Simulation summary

formula, symmetry, case, expt., theory, formation energy [eV per atom]
ReBaO3, "Pn-3, #201", -, -, r²SCAN, -2.20
CrGa2FeO6, "Pc, #7", -, -, r2SCAN+U, -2.08
BiPO4, P4/nbm, -, "BiPO4 (monoclinic, P21/c): formation enthalpy -1173 kJ/mol", r²SCAN, -1.98
CeNb5Ru4, P4/m, -, -, r²SCAN, -0.23
ordered Ba0.5Ca0.5AgBi, "P-3m1, #164", -, -, HSE06+D3, -0.76
RhThAs, "P6_3mc, #186", -, -, r²SCAN, -1.31
In2BeS4, "Pnma, #62", -, -, r2SCANh, -0.90
In3AgAs2S2, "P-4m2, #115", -, -, r²SCAN, -0.46
CrPrSrO4, "I4mm, #107", -, -, r2SCAN+U, -3.13
vaterite lutetium orthoborate, "C2/c, #15", -, -, r²SCAN, -3.33
LiNiGe, F-43m, -, -, r²SCAN, -0.13
Ni2La2I, "P2/m, #10", -, -, r²SCAN, -0.70
VMnCsO4, "I-4, #82", -, -, r2SCAN+U, -2.32
ScBa2KS4, "Cmmm, #65", -, -, r2SCAN+rVV10, -2.15
Sn2Hf5Te2S10, "C2/m, #12", NM calculation, -, r2SCAN+rVV10, -1.42
europium(II) orthosilicate (Eu2SiO4), "P2_1/m, #11", -, -, GGA-PBE, -2.90
BiSr2H, "P4/mmm, #123", -, -, r2SCAN+rVV10, -0.90
MoVKF6, "Cm, #8", -, -, r2SCAN+U, -2.94
LuAlSi, Cmcm, -, -, r²SCAN, -0.63
Fe2MnTa, "Fm-3m, #225", -, -, r²SCAN, 0.04
MoCoRa2O6, "Fm-3m, #225", -, -, r2SCAN+U, -2.40
Cr6Cs4S7, "Amm2, #38", -, -, r2SCAN+rVV10, -1.03
Au2EuNa2, "P-3m1, #164", -, -, GGA-PBE, -0.44
FeCs3O3, "P6_3/m, #176", -, -, r2SCAN+rVV10, -1.49